Simulation summary

- MgHgS2 (P-4m2), -1.2% biaxial strain in the (001) plane: GGA-PBEsol (remark: doubtful) static dielectric constant ε_0 12
- cubic CdF2, ε_[110] = -1.5%, uniaxial: GGA-PBEsol static dielectric constant ε_0 8 [experimental value: unstrained CdF2 (Fm-3m): static permittivity = 8.33 (300 K, at 0.1-10 MHz)]
- LuAl3O6 (R3): GGA-PBEsol static dielectric constant ε_0 12
- InAlP2 (R3m), on the lattice of GaAlP2: GGA-PBEsol static dielectric constant ε_0 11
- ScAl5N6 (R32): GGA-PBE static dielectric constant ε_0 39
- ordered Ga0.2Al0.8Sb (Imm2), ε_biax = +1.5% in the (100) plane, all other strains zero: GGA-PBEsol (remark: doubtful) static dielectric constant ε_0 15
- ZnSn3O4 (I4mm), +1% uniaxial strain along [001]: PBE+D3(BJ) static dielectric constant ε_0 16
- ordered In0.25Ga0.25Al0.5N (Cm), ε_[010] = -1.2%, uniaxial: GGA-PBEsol static dielectric constant ε_0 10